DFT results

According to PBEsol, Sc₂Ti₄O₁₁ (C2/m) (remark: doubtful) has an electron effective mass of 1.67 m_e. At the r²SCAN+SOC level, BaLaIr₂Ge₆ (Amm2) (on the lattice of BaSrIr2Ge6) shows a near-Fermi-level density of states (DOS, window half-width ≈ 0.2 eV) of 0.309 states/eV per atom. At the LDA level, NbVMoO₈ (Cm) (remark: doubtful: it includes the strain energy of another functional's geometry) shows a ΔE_mix vs. Cm V₂MoO₈ and Cm Nb₂MoO₈ of 5.146 meV atom⁻¹. According to SCAN, cobalt monosilicide (CoSi) (C2/m) (on the lattice of PtSi) has a calculated band gap E_g of 0.00 eV. At the r2SCAN level, ordered In₀.₆Al₀.₄P₀.₄Sb₀.₆ (R3m) (-1.5% uniaxial strain along [1-100]) shows an energy difference ΔE with respect to the unstrained lattice of 1.249 meV atom⁻¹ and a uniaxial tensile stress (negative in compression) of -1.012 GPa. At the r2SCAN level, ordered In₀.₂₅Ga₀.₂₅Al₀.₅N (P4̄2m) (+2.4% biaxial strain in the (110) plane) shows a V/N of 12.3 A^3/atom. According to vdW-DF2, Ti4N4At3Br (Fmm2) has a V/N of 23.4 A^3/atom. According to PBEsol+SOC, MnPt4 (I4/m) has a net magnetization of 0.84 μB per atom. According to MACE-MPA-0 (machine-learned potential), IrNi₄Zn₅ (P4/mmm) has a VRH shear modulus G of 53.34 GPa, an aggregate Young's modulus Y (VRH) of 143.0 GPa, a single-crystal elastic constant C11 of 171.7 GPa, a single-crystal elastic constant C12 of 139.8 GPa, a single-crystal elastic constant C13 of 135.3 GPa and a single-crystal elastic constant C33 of 182.5 GPa. According to r2SCAN, TiRuIr₆ (P4/mmm) has an electrical resistivity at 300 K of 15.4 μΩ cm. According to r2SCAN, C5P4 (R3c) (at 0.5 GPa) has a calculated lowest direct bandgap of 2.754 eV. According to PET-OMat-S (machine-learned potential), Nb3MoO6 (R3) has a lowest q = 0 optical phonon frequency ν_opt (minus sign if imaginary) of 144.2 cm^-1. At the vdW-DF3-opt1 level, LaRh₂B₂O (I4/mmm) (+4.5% shear strain between [110] and [001]) shows a near-Fermi-level density of states (DOS, window half-width ≈ 0.2 eV) of 0.352 states/eV per atom, an energy difference ΔE with respect to the unstrained lattice of 7.363 meV atom⁻¹ and a shear stress of 4.168 GPa. At the r2SCAN level, Y₆CoO₁₂ (R3̄) (remark: without LO-TO splitting) shows a top zone-centre optical mode of 600 cm^-1. At the SevenNet-0 (machine-learned potential) level, ZnAl4Si (I41/amd) (remark: without LO-TO splitting) shows a top zone-centre optical mode of 291 cm^-1. At the optB88-vdW level, Ba₄ZnIn (P4/mmm) (remark: doubtful) shows a near-Fermi-level density of states (DOS, window half-width ≈ 0.2 eV) of 0.794 states/eV per atom.